Simulation summary

With MACE-MPA-0 (machine-learned potential), we obtain for rhombohedral GaSc<sub>3</sub>O<sub>6</sub> [R3, No. 146] an energy of mixing ΔE<sub>mix</sub> (reference states: Sc<sub>2</sub>O<sub>3</sub> and Ga<sub>2</sub>O<sub>3</sub>, both in space group R-3c) of 20.55 meV/atom.
Calculations on a sheet of In5GaSe6 with DFT-PBEsol (remark: doubtful) yield an electron affinity χ of 4.34 eV.
With DFT (LDA), we obtain for a sheet of CrSBr [Pmmn] (1 layer) an E<sub>vac</sub> − E<sub>VBM</sub> of 5.83 eV.
Calculations on a neutral Zr-on-Hf antisite in hexagonal Zr<sub>4</sub>Hf [P-6m2, No. 187] (in the hafnium-rich limit, using a cell of 40 atoms) with WC (remark: doubtful: it includes the strain energy of another functional's geometry) yield an E<sub>form</sub> of -0.03 eV.